Q: What does vdW-DF-cx+SOC give for FeB2 (space group P6/mmm)?
A: The magnetic moment is 0.19 μB/atom.

Q: What does r2SCAN give for FePd4In5 (space group P4/mmm)?
A: The magnetic moment is 0.23 μB/atom.

Task: estimate the MACE-MPA-0 (machine-learned potential) result for KAg2AsO4 (space group I222, no. 23).
Answer: frequency of the lowest Γ-point optical mode (negative values denote imaginary frequencies) 45.78 1/cm

Task: estimate the r2SCAN result for Cs3Tl2GaO6 (space group C2/m, no. 12) (under biaxial strain of +1.5% in the (010) plane, other dimensions fixed).
Answer: E_strain 3.987 meV atom⁻¹ and direction-averaged in-plane stress σip (positive for tension) 2.607 GPa

Q: What does BEEF-vdW give for TaRuCo2 (space group P4/mmm, no. 123) (+1.2% [100] uniaxial strain)?
A: The mean density of states in a window of roughly ±0.2 eV centred on EF is 1.075 states/eV per atom, the Fermi velocity averaged over the Fermi surface is 3.082 10⁵ m/s, the E_strain is 1.137 meV atom⁻¹ and the uniaxial stress (tension positive) is 2.334 GPa.

Task: estimate the AM05 result for Ni2CuAl4 (space group R-3m).
Answer: calculated electronic band gap 0.00 eV

Q: What does PBEsol give for CaLaZn (space group I4mm, no. 107) (+1.6% [100] uniaxial strain)?
A: The cell volume per atom is 29.2 Å3/atom.

Q: What does LDA give for SrCuSeF (space group P4/nmm) (+1.5% biaxial strain in the (001) plane)?
A: The electron band mass is 0.22 m0.

Q: What does revTPSS give for Y2Zn17 (space group R-3m, no. 166)?
A: The calculated electronic band gap is 0.00 eV.

Task: estimate the M06-2X result for YP5 (space group P21/m) (+1% uniaxial strain along [100]).
Answer: calculated smallest valence-to-conduction band gap at the same k-point 3.460 eV

Q: What does r2SCAN give for BAl6As6Sb (space group R3m, no. 160) (lattice parameters set to BAl6P6Sb values)?
A: The mean density of states in a window of roughly ±0.4 eV centred on EF is 0.055 states/eV per atom.

Task: estimate the r2SCAN result for Yb2AgAuIn4 (space group Amm2) (-1.5% uniaxial strain along [010]).
Answer: cell volume per atom 23.3 Å3/atom

Task: estimate the optB88-vdW result for Ni5AuCu4Bi2 (space group Cm, no. 8).
Answer: mean density of states in a window of roughly ±0.4 eV centred on EF 0.613 states/eV per atom

Task: estimate the PBEsol result for BaAl2Sn2O8 (space group P-3) (remark: doubtful).
Answer: harmonic mean of the directional hole effective masses 7.148 m0

Q: What does SevenNet-l3i5 (machine-learned potential) give for YGeTaO6 (space group P-31c) (remark: without LO-TO splitting)?
A: The highest-frequency Γ mode without LO–TO splitting is 723 1/cm.

Task: estimate the MN15-L result for Co2Ni3 (space group I4/mmm, no. 139).
Answer: calculated electronic band gap 0.00 eV

Task: estimate the SCAN result for TlSbTe2 (space group R-3m, no. 166) (external pressure of 1.5 GPa) (remark: doubtful: the gap is so narrow that the bands may be crossed or inverted).
Answer: calculated smallest valence-to-conduction band gap at the same k-point 0.063 eV

Q: What does optB88-vdW give for Mo3InO9 (space group P6mm, no. 183)?
A: The magnetic moment is 0.06 μB/atom.

Q: What does r2SCAN+D3(BJ) give for GeI3F (space group Pnma, no. 62) (external pressure of 4.5 GPa)?
A: The electron band mass is 0.61 m0.

Q: What does HSE06+D3 give for C6H10N4O (space group P-1, no. 2)?
A: The calculated smallest valence-to-conduction band gap at the same k-point is 5.172 eV.

Task: estimate the rev-vdW-DF2 result for dimorphite (As4S3) (external pressure of 2 GPa).
Answer: harmonic mean of the directional hole effective masses 0.430 m0

Task: estimate the rev-vdW-DF2 result for Pd2AuCuSn4 (space group P-3m1, no. 164).
Answer: mean density of states in a window of roughly ±0.4 eV centred on EF 0.362 states/eV per atom

Task: estimate the r2SCAN result for Y4SiGeTe2 (space group Cmmm, no. 65).
Answer: cell volume per atom 27.4 Å3/atom

Task: estimate the PBEsol result for Co2Ir3Al4 (space group Pmmm, no. 47) (magnetic ordering: UUD).
Answer: avg. NN distance rNN 2.485 Å